{"compound": "TaFeGe", "space_group": "P-62m, no. 189", "system": "spins ferromagnetic", "method": "DFT-LDA", "net magnetic moment [μB per atom]": 0.0}
{"compound": "Cs2MoCdF6", "space_group": "Fm-3m, no. 225", "method": "GGA-PBE", "net magnetic moment [μB per atom]": 0.2}
{"compound": "TiPdAl2", "space_group": "Fm-3m", "system": "at 4.5 GPa", "method": "GGA-PBEsol", "remark": "doubtful", "net magnetic moment [μB per atom]": 0.3}
{"compound": "CuFe2Co2Ni7", "space_group": "P-4m2, no. 115", "method": "GGA-PBEsol", "net magnetic moment [μB per atom]": 1.0}
{"compound": "CaFe2S4", "space_group": "I4_1/amd, no. 141", "system": "at 9 GPa", "method": "r²SCAN", "net magnetic moment [μB per atom]": 0.0}
{"compound": "CoTi", "space_group": "Pm-3m", "method": "GGA-PBE", "net magnetic moment [μB per atom]": 0.4}
{"compound": "CdFeOS", "space_group": "R3m, no. 160", "system": "-0.5% uniaxial strain along [0001]", "method": "GGA-PBEsol", "net magnetic moment [μB per atom]": 0.9}
{"compound": "FeGe2", "space_group": "Fmmm", "method": "r²SCAN", "net magnetic moment [μB per atom]": 0.0}
{"compound": "Sr2TiCrO6", "space_group": "P4/mmm, no. 123", "system": "-1.5% biaxial strain in the (001) plane", "method": "GGA-PBE", "net magnetic moment [μB per atom]": 0.2}
{"compound": "VSn3S8", "space_group": "P2/m, no. 10", "system": "-1.6% uniaxial strain along [010]", "method": "r²SCAN", "net magnetic moment [μB per atom]": 0.1}
{"compound": "corundum vanadium sesquioxide", "method": "DFT-LDA", "net magnetic moment [μB per atom]": 0.4}
{"compound": "CaLaCr2O6", "space_group": "Pc, no. 7", "method": "r²SCAN", "net magnetic moment [μB per atom]": 0.1}
{"compound": "TiTaAg2", "space_group": "P4/mmm, no. 123", "method": "GGA-PBE", "net magnetic moment [μB per atom]": 0.2}
{"compound": "stannite-type CFTSe", "system": "-1% uniaxial strain along [110]", "method": "GGA-PBEsol", "net magnetic moment [μB per atom]": 0.5}
{"compound": "full-Heusler Ni2MnSn", "system": "+1.6% biaxial strain in the (111) plane", "method": "DFT-LDA", "net magnetic moment [μB per atom]": 0.9, "lab value": "unstrained Ni2MnSn (L2_1 Heusler, Fm-3m): saturation moment per atom 1.05 μB"}
{"compound": "La2TiCoS6", "space_group": "Fm-3m, no. 225", "method": "HSE", "net magnetic moment [μB per atom]": 0.1}
{"compound": "Mn2Fe3Ni7", "space_group": "Fmmm, no. 69", "method": "r²SCAN", "net magnetic moment [μB per atom]": 1.7}
{"compound": "FeNbO3F2", "space_group": "Cmcm, no. 63", "method": "PBE+U", "net magnetic moment [μB per atom]": 0.0}
{"compound": "FeNiP", "space_group": "Pm, no. 6", "method": "GGA-PBEsol", "net magnetic moment [μB per atom]": 0.4}
{"compound": "Fe7PbO12", "space_group": "C2/m, no. 12", "method": "PBE+U", "net magnetic moment [μB per atom]": 0.3}
{"compound": "lithium hexafluoroferrate", "space_group": "R-3, no. 148", "method": "revPBE", "net magnetic moment [μB per atom]": 0.5}
{"compound": "Na2MnO3", "space_group": "C2/m, no. 12", "method": "PBE+U", "net magnetic moment [μB per atom]": 0.5}
{"compound": "CsKCrF6", "space_group": "F-43m, no. 216", "system": "on the lattice of CsKMoF6", "method": "GGA-PBE", "net magnetic moment [μB per atom]": 0.2}
{"compound": "VSSe", "space_group": "P-6m2, no. 187", "method": "DFT-LDA", "net magnetic moment [μB per atom]": 0.2}
{"compound": "PtCo2Ni", "space_group": "P3m1, no. 156", "system": "-2.4% uniaxial strain along [1-100], other dimensions held", "method": "PW91", "net magnetic moment [μB per atom]": 1.1}
{"compound": "Ti2VMoS8", "space_group": "P3m1, no. 156", "method": "optB88-vdW", "net magnetic moment [μB per atom]": 0.1}
{"compound": "MnZnPI", "space_group": "Cm, no. 8", "system": "+2.25% biaxial strain in the (010) plane", "method": "BLYP", "net magnetic moment [μB per atom]": 0.0}
{"compound": "FeCo2NiB4", "space_group": "Amm2, no. 38", "system": "+2.4% uniaxial strain along [001]", "method": "r²SCAN", "net magnetic moment [μB per atom]": 0.1}
{"compound": "Rb2KMnF5", "space_group": "P4/mbm", "method": "r²SCAN", "net magnetic moment [μB per atom]": 0.6}
{"compound": "Fe6PdNi", "space_group": "P4/mmm", "system": "-4.5% biaxial strain in the (001) plane, other dimensions held", "method": "GGA-PBEsol", "remark": "doubtful", "net magnetic moment [μB per atom]": 2.0}
{"compound": "half-Heusler DyNiSb", "method": "r²SCAN", "net magnetic moment [μB per atom]": 1.7}
{"compound": "Fe2Pt3Co3", "space_group": "Cmmm, no. 65", "system": "at 20 GPa", "method": "DFT-LDA", "net magnetic moment [μB per atom]": 1.3}